Calculated properties

formula  space group  case  theory  result
B3NP2  Imm2  -  PBEsol  v_L (polycrystal) 12.09 km/s; isotropic aggregate V_S 7.765 km/s; elastic Debye temperature θ_D 1198 K
C3Hf8N3  C2/m  C2/m order with 67% unlike pairs  PBEsol  V/N 13.4 Å³/atom
ruthenium(VIII) oxide  C2/c  at 2 GPa  r2SCAN+rVV10  V/N 13.1 Å³/atom
O6RuSr2Zr  I4/m  +1% biaxial strain in the (001) plane  LDA  density of states within about 0.2 eV of the Fermi energy 0.317 states/eV per atom; spin polarisation near the Fermi level -64.95 %; highest spin moment of any atom 1.384 Bohr magnetons